Computed values

tetragonal (P42/nmc) HfO2 with Ba on 3.12% of the cation sites and compensating vacancies on 1.56% of the O sites, clamped to the polar phase's (001) plane at -1% biaxial strain, in its own lowest orientation, one quasi-random Hf31BaO63 cell
functional: r²SCAN+rVV10
remark: the tetragonal cell is distorted, and is tetragonal only on average
mean Born effective charge of Ba: 2.80 e
mean Born effective charge of Hf: 5.23 e
mean Born effective charge of O: -2.62 e